r2SCAN+rVV10 predicts that NbSe2Br2 (space group C2/m, No. 12) has a theoretical band gap of 1.06 eV.
r2SCAN gives CuAu7 (space group Im-3m) a theoretical band gap of 0.00 eV.
HSE06 gives C4Cl6 (space group C2, No. 5) a theoretical band gap of 4.41 eV.
r2SCAN+D4 gives N2S3O (space group Cc, No. 9) a theoretical band gap of 2.35 eV.
GW (G₀W₀@HSE06) predicts that Ba5(S3)(HF2)2F6 (space group P1, No. 1) (start: HSE06) has a theoretical band gap of 4.41 eV.
HSE06 gives PbHfF6 (space group Cmme, No. 67) a theoretical band gap of 6.64 eV.
HSE06+D3 predicts that K2LaBiTe4 (space group P2/m, No. 10) has a theoretical band gap of 2.17 eV.
r2SCAN predicts that Pr2Zn6Ge3 (space group P-62m, No. 189) (remark: 4f levels left out) has a theoretical band gap of 0.00 eV.
HSE06+D3 gives Tl2Cu3Pd3O8 (space group C2/c, No. 15) a theoretical band gap of 1.65 eV.
HSE06 predicts that HgHfCl6 (space group R-3, No. 148) has a theoretical band gap of 3.42 eV.
r2SCAN+U gives LiMnVF6 (space group P321, No. 150) a theoretical band gap of 1.87 eV.
rev-vdW-DF2 gives PtSnBr6 (space group R3, No. 146) a theoretical band gap of 0.83 eV.
optB86b-vdW gives BiCuO2 (space group P21/m) a theoretical band gap of 0.81 eV.
r2SCAN gives Mn6FeGaN2 (space group Fm-3m) a theoretical band gap of 0.00 eV.
r2SCAN+U predicts that serrabrancaite (MnPO4·H2O) has a theoretical band gap of 2.19 eV.
r2SCANh gives Sr2GaTaO6 (space group I4/m) a theoretical band gap of 5.51 eV.
HSE06 predicts that Be4MnN4F (space group I-4) has a theoretical band gap of 2.43 eV.
PBE predicts that half-Heusler ScPdBi has a theoretical band gap of 0.14 eV.
HSE06 gives platinum dibromide (PtBr2) (space group P21/c, No. 14) a theoretical band gap of 1.81 eV.
HSE06 gives PbHgF3 (space group I4/mmm) a theoretical band gap of 2.96 eV.
r2SCAN gives Rb5OCl3 (space group P4/mmm, No. 123) a theoretical band gap of 0.78 eV.
HSEsol predicts that CsTlSe2 (space group I-4m2, No. 119) has a theoretical band gap of 1.19 eV.
HSE06 gives KTlCl4 (space group P21/c, No. 14) a theoretical band gap of 2.91 eV.
r2SCAN+U predicts that Li2ZnGeO4 (space group I-42m) (no spin) has a theoretical band gap of 3.69 eV.